Formula  Case  Functional  Remark  E − 0.25 E(perovskite PbTiO3) − 0.75 E(perovskite PbZrO3) [meV per formula unit]
Zr-substituted perovskite PbTiO3 (6 Zr on Ti sites per 8 formula units)  single quasi-random supercell, zero stress  r2SCAN+rVV10  not checked against measurements  37.7